{"formula": "hexagonal VSi2", "sg": "P6222, No. 180", "case": "diffusion of interstitial O, O adjacent to 1 Si and 2 V at the highest saddle for diffusion parallel to the (001) plane", "xc": "DFT-r2SCAN", "vibrational energy ħω of O in the fixed host (lower of two modes across the path) [meV]": 75, "vibrational energy ħω of O in the fixed host (higher of two modes across the path) [meV]": 84}